Formula; Case; Theory; Remark; Result
bare Mo(110); "C atom (bonded to H and 2 C, and to 2 Mo of the surface; one of 2 alike) of intact adsorbed Ru(acac)3, coverage 0.65 per nm²"; PBEsol ΔSCF on r2SCAN+rVV10 geometries; "its lab check passed, but had no case like this; partly dissociated, with a bond stretched by over 18%; at best metastable, as a reacted form is lower"; C 1s binding energy (referenced to the Fermi level, calibrated to one measured line) 284.50 eV
amorphous SiO₂ after drying, with 1.4 free OH/nm² and exposed, strained Si centers; "C atom (bonded to H, 2 C and Hf; one of 10 alike) of intact adsorbed HfCp2Cl2, surface concentration Γ = 0.69 nm⁻²"; r2SCAN ΔSCF on r2SCAN+rVV10 geometries; "its lab check passed, but had no case like this; one small patch, and a learned potential made the glass; the surface is metastable, as it has a lower form"; C 1s core ionization energy (relative to the vacuum level of the surface with no adsorbate, calibrated using one experimental peak) 291.11 eV
clean α-Al₂O₃(0001) surface; C atom (bonded to H and C, and to O of the surface) of intact adsorbed C2H2, surface concentration Γ = 0.73 nm⁻²; HSE06 ΔSCF on r2SCAN+rVV10 geometries; -; C 1s core ionization energy (relative to the vacuum level of the surface with no adsorbate, calibrated using one experimental peak) 290.65 eV
clean Cu(111) surface; "C atom (bonded to H, 2 C and In; one of 3 alike) of intact adsorbed InCp, surface concentration Γ = 1.14 nm⁻²"; PBEsol ΔSCF on r2SCAN+rVV10 geometries; "its lab check passed, but had no case like this; a charge-transfer final state, so the main line may lie higher"; C 1s binding energy (referenced to the Fermi level, calibrated to one measured line) 284.51 eV
amorphous HfO2 with 6.7 OH per nm²; "C atom (in C4H10AlO; bonded to 3 H and Al) of the adsorbed product of the step O-H* + AlMe2(OiPr) → O-AlMe(OiPr)* + CH4, coverage 0.84 per nm²"; PBEsol ΔSCF on r2SCAN+rVV10 geometries; "its lab check passed, but had no case like this; one small patch, and a learned potential made the glass; the product may have lower forms"; C 1s core ionization energy (relative to the vacuum level of the surface with no adsorbate, calibrated using one experimental peak) 288.24 eV
pristine (0001) facet of β-phase Si₃N₄; "C atom (bonded to 3 H and C; C-C 1.53 Å) of intact adsorbed Ru(EtCp)2, surface concentration Γ = 0.67 nm⁻²"; PBEsol ΔSCF on r2SCAN+rVV10 geometries; "its lab check passed, but had no case like this; the surface is metastable, as it has a lower form; partly dissociated, with a bond stretched by over 18%"; C 1s core ionization energy (relative to the vacuum level of the surface with no adsorbate, calibrated using one experimental peak) 290.46 eV
bare Ge(100) in the p(2×2) buckled-dimer reconstruction; "C atom (in C4H12NSi; bonded to 3 H and C; one of 2 alike) of the adsorbed product of the step SiH2(NEt2)2 → SiH2(NEt2)* + NEt2*, surface concentration Γ = 0.78 nm⁻²"; HSE06 ΔSCF on r2SCAN+rVV10 geometries; "its lab check passed, but had no case like this; the product may have lower forms"; C 1s core ionization energy (relative to the vacuum level of the surface with no adsorbate, calibrated using one experimental peak) 289.12 eV
NH/TiN(111) (1 ML, bulk-continuation N sites); "C atom (in CH3O3S, which has no bond to the surface; bonded to 3 H and S) of reacted MeSO3H (split into CH3O3S (with no bond to the surface) and H (on N)), surface concentration Γ = 1.08 nm⁻²"; PBEsol ΔSCF on r2SCAN+rVV10 geometries; "its lab check passed, but had no case like this; an idealized termination; other products may be lower; the hole is probably overscreened in this small cell; a charge-transfer final state, so the main line may lie higher"; C 1s binding energy (referenced to the Fermi level, calibrated to one measured line) 286.10 eV